a collision-limit estimate on ωB97M(2)//PBE0-D3(BJ) with Lindemann falloff predicts that the gas-phase reaction AlH2(acac) → AlH(acac) + H (acac: acetylacetonate) (remark: not checked against measurements) has a log10 of the upper-bound first-order rate constant (s⁻¹) at 300 °C under 100 Pa of N2 of -15.2.

rev-vdW-DF2 predicts that the reaction iPr-dad* → 2 CH3CH(CH3)NCH* on Al/Ni-terminated NiAl(110) (iPr-dad: 1,4-diisopropyl-1,4-diazabutadiene) (remark: this method missed its lab check) has an intrinsic activation energy of the surface step, from the adsorbed reactant of 0.80 eV and a transition-state energy relative to the gas-phase reactant of -1.35 eV.

CCSD(T)//ωB97X-D3(BJ) predicts that the gas-phase ion-pair formation e⁻ + GaHMeCl → GaMeCl⁺ + H⁻ + e⁻ (remark: not checked against measurements) has a 0 K thermochemical limit for the reaction of 9.63 eV.

r²SCAN gives rhombohedral LaRh3 (space group R-3m) (after r2SCAN structural relaxation) a G/A (ballistic) across (0001) of 0.527 ×10¹⁵ S/m², a G/A (ballistic) across (10-10) of 0.625 ×10¹⁵ S/m², a G/A (ballistic) across (11-20) of 0.641 ×10¹⁵ S/m² and a G/A (ballistic) across (10-11) of 0.621 ×10¹⁵ S/m².

ωB97X-D3(BJ) gives the gas-phase insertion MoOCl3 + SiCl2 → MoO(SiCl3)Cl2 an entropy of reaction at 298 K and 1 bar of -182.6 J/(mol K) and a zero-point energy difference (products minus reactants) of 6.6 kJ mol⁻¹.

HISS predicts that a vacancy of O in cubic Y2O3 (space group Ia-3) (net spin 0 μB at charge 0 and 1 μB at charge -1) (remark: such values missed their lab check) has a vertical optical transition energy for electron ionization at q = -1 of 1.19 eV.

r²SCAN on r²SCAN+rVV10 geometries gives a free-standing (101) film of 2 cation layers cut from anatase (I41/amd) TiO2 (bare) (remark: not checked against measurements) a surface energy σ (mean of both faces) of 0.60 J/m² and a magnitude of the vacuum-level step across the film of 0.00 eV.

r²SCAN with HSE06 band edges predicts that an Ir substitutional on Zr in orthorhombic zirconium dioxide (space group Pca2_1) (remark: the carriers may be the host's own; a charge may not be stable; a further charge may be stable) has a most positive thermodynamically stable charge state of 3 e.

HSE06-D3(BJ)//r²SCAN+rVV10 gives the reaction H2(g) + F* → H* + HF(g) (exchange with a surface group; the two bonds swap partners) at a surface Ge atom on F-passivated Ge(111) (surface cell area 1.25 nm²) (remark: not checked against measurements) a binding energy before reaction (negative if bound) of -0.05 eV and a reaction energy ΔE, separated reactants → separated products of -0.06 eV.

TASK predicts that O-vacancy defect near the interface of an amorphous HfO2 film on amorphous InGaZn4O7 (d = 4.0 Å from interface 1 into a-InGaZn4O7, first shell 1 In / 3 Zn) (remark: one site in one model; a metastable level in HSE06; not converged with the cell's size; the same calculation in HSE06 missed its lab check) has an ε(+1/0) − E_VBM, a-InGaZn4O7 of 1.07 eV.

a collision-limit estimate on CCSD(T)//PBE0-D3(BJ) predicts that the gas-phase reaction ZrPh(OMe)3 → Zr(OMe)3 + Ph (remark: not checked against measurements) has a log10 of an upper bound on the high-pressure rate constant in s⁻¹ at 200 °C of -18.4, a log10 of an upper bound on the high-pressure rate constant in s⁻¹ at 300 °C of -11.7 and a log10 of an upper bound on the high-pressure rate constant in s⁻¹ at 400 °C of -7.1.

binary-encounter-Bethe (BEB) theory on Hartree-Fock orbitals with an ωB97M-V threshold predicts that gaseous TiCl4(AsH3) (name: (arsine)tetrachlorotitanium) (remark: not checked against measurements; Hartree-Fock's electronic state may differ from DFT's) has a total electron-impact ionization cross section at 12 eV of 0.308 Å², a total electron-impact ionization cross section at 15 eV of 2.03 Å², a total electron-impact ionization cross section at 20 eV of 7.12 Å², a total electron-impact ionization cross section at 30 eV of 13.6 Å², a total electron-impact ionization cross section at 50 eV of 18.7 Å² and a total electron-impact ionization cross section at 70 eV of 19.5 Å².

LAK on r²SCAN geometries predicts that an In atom (neighbours O at 2.10, 2.11 and 2.11 Å; nearest metal Zn at 2.74 Å; 2.06 Å from the defect) with the most spin in its sphere at an O vacancy holding one H (charge 0; as H on metal; the missing O was bonded to 2 In, 1 Ga and 1 Zn; nearest metals Zn at 1.6 Å, In at 2.1 Å, In at 2.7 Å, Ga at 3.2 Å and Zn at 3.5 Å) in low-density non-crystalline InGaZnO4 (mass density 5.53 g/cm³) (remark: not checked against measurements; a learned potential made the glass; the isotropic part lacks core polarization; this form is never the stable one in HSE06) has an isotropic hyperfine interaction with the indium-115 nucleus of 5342 MHz, a principal value of A(¹¹⁵In) with the smallest magnitude of 5234 MHz, a principal ¹¹⁵In hyperfine coupling constant of intermediate magnitude of 5237 MHz and a principal value of A(¹¹⁵In) with the largest magnitude of 5553 MHz.

HSE06 on r²SCAN geometries predicts that a Zn atom (bonded to 4 O and 1 H; to 4 O without the defect; 1.84 Å from the defect) at an O vacancy holding two H (charge 0; as two H on metals; the missing O was bonded to 2 In, 1 Ga and 1 Zn; nearest metals In at 2.1 Å, In at 2.1 Å, Ga at 2.3 Å, Zn at 2.8 Å and Ga at 3.3 Å) in amorphous In-Ga-Zn-O (In:Ga:Zn = 3:1:2) (remark: such values missed their lab check; a learned potential made the glass; includes a lasting rearrangement of the glass) has a ⁶⁷Zn NQCC (C_Q) of -35.5 MHz.

ωB97M-V//ωB97X-D3(BJ) predicts that gaseous WOCl4(SMe2) (name: tetrachloro(dimethyl sulfide)oxotungsten) (remark: not checked against measurements) has a vertical ionization energy of 9.73 eV and a vertical electron affinity of 3.28 eV.

RPBE on r²SCAN geometries gives one impact of a neutral 36 eV Ar atom on (0001) surface of graphite (incident along the normal, on a line that passes 0.08 Å from C at the top and 1.36 Å from C at the top, slab at 0 K, at the moment of the greatest force on the projectile) (remark: not checked against measurements; one trajectory, not a mean) a PE vs. resting slab + distant projectile of 18.68 eV.